binary-encounter-Bethe (BEB) theory on Hartree-Fock orbitals with an ωB97M-V threshold predicts that gaseous MnCp(CO)2(NH3) (name: amminedicarbonyl(cyclopentadienyl)manganese) (remark: not checked against measurements) has a maximum total electron ionization cross section σ_max of 22.7 Å² and a position of the maximum in the electron ionisation cross-section of 86 eV.
r2SCAN with semicore states gives an O atom (bonded to 4 Zn at 1.91 to 2.07 Å) in amorphous In-Ga-Zn oxide (In:Ga:Zn = 2:1:3) (defect-free, quenched sample 4) (remark: such values missed their lab check; a learned potential made the glass; the sign means little, as η is near 1) a NQCC C_Q for ¹⁷O of -1.42 MHz.
LAK on r2SCAN geometries predicts that an O atom (bonded to 1 In and 3 Zn; 3.87 Å from the defect) at interstitial H (charge +1; as a hydroxyl; nearest metals In at 2.5 Å, Zn at 2.5 Å, Zn at 2.6 Å, Zn at 2.8 Å and Zn at 2.8 Å) in amorphous InZnO_x (In/Zn = 1/5) (remark: such values missed their lab check; a learned potential made the glass; includes a lasting rearrangement of the glass) has a NQCC C_Q for ¹⁷O of 3.15 MHz.
PBEsol on HSE06 geometries gives the complex formed by Zr-site La and Zr-site Al in monoclinic ZrO₂ (-1 charge state, S = 1/2, symmetry close to C1) (remark: this charge is never the stable one) a summed spin population Σρ(Al) of 0.00 electrons, a summed spin population Σρ(La) of 0.02 electrons, a summed spin population Σρ(O) of 1.00 electrons and a summed spin population Σρ(Zr) of -0.01 electrons.